Simulation summary

At the r2SCAN, for the best-conducting or the mean polarisation level, Nb₃Si (I-4, no. 82) (remark: above a zero of ε1 at 0.44 eV that is too damped to count) shows a lowest plasmon energy for the most conductive or the average polarisation of 19.93 eV.

At the r2SCAN, for the best-conducting or the mean polarisation level, Ca₃Pt₇Si₄ (C2/m, no. 12) (remark: above a zero of ε1 at 0.95 eV that is too damped to count) shows a lowest plasmon energy for the most conductive or the average polarisation of 17.03 eV.

At the r2SCAN, for the best-conducting or the mean polarisation level, Nb2WMo (Fm-3m) (remark: above a zero of ε1 at 2.14 eV that is too damped to count) shows a lowest plasmon energy for the most conductive or the average polarisation of 11.99 eV.

According to r2SCAN+rVV10, for the best-conducting or the mean polarisation, ZrGe (Pnma) (remark: above a zero of ε1 at 0.33 eV that is too damped to count) has a lowest plasmon energy for the most conductive or the average polarisation of 17.72 eV.

At the r2SCAN, for the best-conducting or the mean polarisation level, SnTe₂ (tin ditelluride) (P-3m1, no. 164) (remark: above a zero of ε1 at 0.84 eV that is too damped to count) shows a lowest plasmon energy for the most conductive or the average polarisation of 5.97 eV.

According to r2SCAN+rVV10, for the best-conducting or the mean polarisation, Nb₈Ru (Fmmm, no. 69) has a lowest plasmon energy for the most conductive or the average polarisation of 10.83 eV.

At the r2SCAN, for the best-conducting or the mean polarisation level, Mg₃Pd₄Bi (R-3m, no. 166) (remark: above a zero of ε1 at 8.76 eV that is too damped to count) shows a lowest plasmon energy for the most conductive or the average polarisation of 11.37 eV.

According to r2SCAN+rVV10, for the best-conducting or the mean polarisation, Ni₂MnTe₃ (P2₁/m, no. 11) (remark: above a zero of ε1 at 1.97 eV that is too damped to count) has a lowest plasmon energy for the most conductive or the average polarisation of 17.18 eV.

According to r2SCAN+rVV10, for the best-conducting or the mean polarisation, CuSn2Sb3 (P3m1) has a lowest plasmon energy for the most conductive or the average polarisation of 14.49 eV.

At the r2SCAN, for the best-conducting or the mean polarisation level, YB6 (Pm-3m) shows a lowest plasmon energy for the most conductive or the average polarisation of 1.90 eV.

At the r2SCAN, for the best-conducting or the mean polarisation level, ScZrNi₂Sn₂ (R3m, no. 160) (remark: above a zero of ε1 at 0.87 eV that is too damped to count) shows a lowest plasmon energy for the most conductive or the average polarisation of 14.95 eV.

According to r2SCAN+rVV10, for the best-conducting or the mean polarisation, Tm₅S₇ (C2/m, no. 12) has a lowest plasmon energy for the most conductive or the average polarisation of 1.28 eV.

At the r2SCAN, for the best-conducting or the mean polarisation level, BaOsSi (P4/nmm, no. 129) (remark: above a zero of ε1 at 1.47 eV that is too damped to count) shows a lowest plasmon energy for the most conductive or the average polarisation of 10.13 eV.

At the PBEsol, for the best-conducting or the mean polarisation level, KBaCu₂Te₄ (I4mm, no. 107) (wavelength: 633, thickness: 10) shows a lowest plasmon energy for the most conductive or the average polarisation of 1.91 eV.

At the r2SCAN, for the best-conducting or the mean polarisation level, CuV2Te4 (C2/m) (remark: above a zero of ε1 at 0.68 eV that is too damped to count) shows a lowest plasmon energy for the most conductive or the average polarisation of 17.74 eV.

According to r2SCAN+rVV10, for the best-conducting or the mean polarisation, Ba₂InO₄ (I4/mmm, no. 139) has a lowest plasmon energy for the most conductive or the average polarisation of 1.67 eV.

At the r2SCAN, for the best-conducting or the mean polarisation level, La₄Cu₅Sb₈ (P4mm, no. 99) (remark: above a zero of ε1 at 1.35 eV that is too damped to count) shows a lowest plasmon energy for the most conductive or the average polarisation of 14.21 eV.

According to r2SCAN, for the best-conducting or the mean polarisation, PrPdGa3 (I-4m2) (remark: above a zero of ε1 at 1.54 eV that is too damped to count) has a lowest plasmon energy for the most conductive or the average polarisation of 13.72 eV.

According to r2SCAN, for the best-conducting or the mean polarisation, LaThN₂ (R-3m, no. 166) has a lowest plasmon energy for the most conductive or the average polarisation of 1.96 eV.

At the r2SCAN, for the best-conducting or the mean polarisation level, V6O13 (Fmmm) (remark: above a zero of ε1 at 0.83 eV that is too damped to count) shows a lowest plasmon energy for the most conductive or the average polarisation of 10.18 eV.

According to r2SCAN+rVV10, for the best-conducting or the mean polarisation, Y₅S₆ (C2/m, no. 12) has a lowest plasmon energy for the most conductive or the average polarisation of 2.19 eV.

At the r2SCAN, for the best-conducting or the mean polarisation level, CrAl₇ (Fm-3m, no. 225) shows a lowest plasmon energy for the most conductive or the average polarisation of 16.36 eV.

According to r2SCAN, for the best-conducting or the mean polarisation, Y₃Cu₄Si₄ (Immm, no. 71) (wavelength: 1550, thickness: 10) (remark: above a zero of ε1 at 1.06 eV that is too damped to count) has a lowest plasmon energy for the most conductive or the average polarisation of 15.77 eV.

At the PBEsol, for the best-conducting or the mean polarisation level, AuBe5-type ZrCu₅ (wavelength: 633, thickness: 10) (remark: above a zero of ε1 at 0.41 eV that is too damped to count) shows a lowest plasmon energy for the most conductive or the average polarisation of 14.04 eV.

At the r2SCAN, for the best-conducting or the mean polarisation level, CoPt₂Al₄ (R-3m, no. 166) (remark: above a zero of ε1 at 3.04 eV that is too damped to count) shows a lowest plasmon energy for the most conductive or the average polarisation of 19.04 eV.

At the r2SCAN, for the best-conducting or the mean polarisation level, MnAl₂Si (P6₃/mmc, no. 194) (remark: above a zero of ε1 at 1.33 eV that is too damped to count) shows a lowest plasmon energy for the most conductive or the average polarisation of 19.46 eV.

At the r2SCAN, for the best-conducting or the mean polarisation level, CoTi₄Se₈ (C2/m, no. 12) (wavelength: 633, thickness: 10) (remark: above a zero of ε1 at 0.44 eV that is too damped to count) shows a lowest plasmon energy for the most conductive or the average polarisation of 19.99 eV.

According to r2SCAN, for the best-conducting or the mean polarisation, Mn₁₂Ge₅ (I4/m, no. 87) (wavelength: 633, thickness: 10) (remark: above a zero of ε1 at 0.75 eV that is too damped to count) has a lowest plasmon energy for the most conductive or the average polarisation of 15.97 eV.

At the r2SCAN, for the best-conducting or the mean polarisation level, ScHfTi₂Sb₂ (I4mm, no. 107) (remark: above a zero of ε1 at 0.41 eV that is too damped to count) shows a lowest plasmon energy for the most conductive or the average polarisation of 17.20 eV.

According to r2SCAN, for the best-conducting or the mean polarisation, Mg₅Ta₃N₈ (R-3m, no. 166) has a lowest plasmon energy for the most conductive or the average polarisation of 1.27 eV.

According to r2SCAN, for the best-conducting or the mean polarisation, HfZrN (Pmn2₁, no. 31) (remark: above a zero of ε1 at 1.92 eV that is too damped to count) has a lowest plasmon energy for the most conductive or the average polarisation of 17.36 eV.

According to r2SCAN, for the best-conducting or the mean polarisation, Ca2ZnGa3 (Cm) (remark: above a zero of ε1 at 0.83 eV that is too damped to count) has a lowest plasmon energy for the most conductive or the average polarisation of 13.10 eV.